{"formula": "bare β-Si3N4(10-10)", "case": "Hf atom (in Cl2Hf; bonded to 2 Cl, and to 3 N of the surface) of reacted HfCl4 (split into Cl2Hf (on N and Si) and 2 × Cl (on Si)), coverage 0.76 per nm²", "xc": "r2SCAN on r2SCAN+rVV10 geometries", "remark": "other products may be lower; less sure, as electrons probably drifted into a level that the hole pulls down", "Bader charge of Hf (with the core hole, counting its charge) [e]": 2.30, "adsorbate's gain of Bader electrons with the core hole (which overstates the charge transfer)": 0.69}
{"formula": "monoclinic hafnium oxide", "case": "H_i–S_O, charge +1, on the O site with 3 Hf at 2.04 to 2.14 Å, atom: Hf with 6 O at 2.04 to 2.27 Å and 1 S at 2.57 Å, 2.6 Å from the defect", "xc": "r2SCAN", "Bader charge of Hf (ground state) [e]": 2.59, "change in the Bader charge of Hf (from the perfect crystal) [e]": -0.06}